| Crystal | System | Method | Remark | Total energy difference, heaped or upright configuration minus flat-lying configuration [eV] |
|---|---|---|---|---|
| a 2-atom Mo cluster on monolayer MoTe2 | unreacted with the surface | rev-vdW-DF2 | the same calculation in r2SCAN+rVV10 missed its lab check; the cluster lies on the sheet's other side; rests on an intact structure that is metastable against reacting with the surface | 0.05 |
| adsorbed iron cluster of 3 atoms on clean GaAs(110) | unreacted on the surface | rev-vdW-DF2 | the same calculation in r2SCAN+rVV10 missed its lab check; an atom lies within the surface; rests on an intact structure that is metastable against reacting with the surface; its magnetic state differs between methods | -0.32 |
| Rh_4 cluster on the clean m-ZrO2(-111) surface | unreacted on the surface | r2SCAN+rVV10 | this method missed its lab check | -0.49 |
| Mn_4 cluster on uncovered β-Si3N4(0001) | unreacted on the surface | r2SCAN+rVV10 | this method missed its lab check; an atom lies within the surface; its magnetic state differs between methods; the surface is metastable, as it has a lower form; the flat form isn't level | 0.64 |